Calculated properties

Crystal, Symmetry, System, Method, Remark, Formation energy [eV]
ordered CdS0.4Se0.6, Cm, "neutral vacancy on the S sublattice (V_{S}) (site 2 of 2), 30-atom supercell, referenced to the pure elements", r²SCAN, -, 3.1
CrAu2, I4/mmm, "neutral vacancy on the Au sublattice (V_{Au}), supercell of 24 atoms, under gold-rich conditions", r2SCAN+rVV10, doubtful: it includes the strain energy of another functional's geometry, 1.4
MoSTe, P3m1, "neutral H interstitial (H_{i}), 36-atom supercell, referenced to the pure elements", rVV10, -, 0.9
Zr3PdAu2Zn3, P-62m, "neutral H interstitial (H_{i}), 27-atom supercell, referenced to the pure elements", BEEF-vdW, doubtful: it includes the strain energy of another functional's geometry, 0.3
ordered SnS0.5Se0.5, R3m, "neutral antisite S on the Sn sublattice (S_{Sn}) (next to 3 S), 28-atom supercell, referenced to the pure elements", HSE06, doubtful: it includes the strain energy of another functional's geometry, 1.2
ordered AlAs0.4Sb0.6, Cm, "neutral vacancy on the Al sublattice (V_{Al}) (site 5 of 5), 70-atom supercell, referenced to the pure elements", BLYP, doubtful: it includes the strain energy of another functional's geometry, 2.7
Ta2RhC, R-3m, "neutral vacancy on the Rh sublattice (V_{Rh}), 28-atom supercell, referenced to the pure elements", PET-OMAD-S (machine-learned potential), -, 2.8
orthorhombic Cu2MnGeSe4, -, "neutral vacancy on the Ge sublattice (V_{Ge}), 32-atom supercell, referenced to the pure elements", vdW-DF-C09, doubtful: it includes the strain energy of another functional's geometry, 1.7
Mg2ScCu9, C2/m, "neutral Mg vacancy, 36-atom cell, from the pure elements", r²SCAN, -, 1.8
Mg6AuBi2, P-62m, "neutral antisite Bi on the Mg sublattice (Bi_{Mg}) (10-fold site), 27-atom supercell, referenced to the pure elements", vdW-DF-C09, doubtful: it includes the strain energy of another functional's geometry, 1.2
Hf3Nb3TiC7, Cm, "neutral vacancy on the C sublattice (V_{C}) (site 5 of 7), 42-atom supercell, referenced to the pure elements", r²SCAN, -, 0.5
Ga2TaSbO8, Cmmm, "neutral vacancy on the Ga sublattice (V_{Ga}), 24-atom supercell, referenced to the pure elements", HSE06, doubtful: it includes the strain energy of another functional's geometry, 10.8
TaNb2Mn3, P4/mmm, "neutral H interstitial (H_{i}), 24-atom supercell, referenced to the pure elements", PBEsol, -, 0.1
ordered Sn0.1Ge0.3Si0.6, Imm2, "neutral vacancy on the Si sublattice (V_{Si}) (site 6 of 6), 30-atom supercell, referenced to the pure elements", HSE06, doubtful: it includes the strain energy of another functional's geometry, 1.4
Hg4ZnSe2Te3, Imm2, "neutral Te vacancy (site 1 of 3), 30-atom cell, from the pure elements", HSE06, doubtful: it includes the strain energy of another functional's geometry, 1.8
Cu3Si, C2/m, "neutral Si vacancy, 32-atom cell, Cu-rich", r²SCAN, -, 0.5
Zr4CoNi, I422, "neutral Ni vacancy, 24-atom cell, from the pure elements", r2SCAN+rVV10, -, 2.1
Mg3HfZr12, P4/mmm, "neutral vacancy on the Zr sublattice (V_{Zr}) (site 2 of 5), 32-atom supercell, referenced to the pure elements", HSE06, doubtful: it includes the strain energy of another functional's geometry, 2.7
ordered In0.75Ga0.25P, I2_12_12_1, "neutral vacancy on the In sublattice (V_{In}) (site 2 of 3), 32-atom supercell, referenced to the pure elements", PBEsol, -, 4.1
GaGeSb, P-3m1, "neutral vacancy on the Ge sublattice (V_{Ge}), 24-atom supercell, referenced to the pure elements", r²SCAN, doubtful: it includes the strain energy of another functional's geometry, 2.1
MgCdZnO3, C2/m, "neutral antisite Cd on the Mg sublattice (Cd_{Mg}), 36-atom supercell, referenced to the pure elements", r²SCAN, -, 3.4
ordered TaWS1.5Se2.5, P3m1, "neutral vacancy on the Se sublattice (V_{Se}) (site 1 of 5), 48-atom supercell, referenced to the pure elements", r2SCAN+rVV10, -, 3.6
T2-Ta5B2Si, -, "neutral antisite B on the Si sublattice (B_{Si}), 32-atom supercell, referenced to the pure elements", PBEsol, -, 1.5
Y2RuNiGa4, Amm2, "neutral H interstitial (H_{i}), 32-atom supercell, referenced to the pure elements", r²SCAN, -, -0.3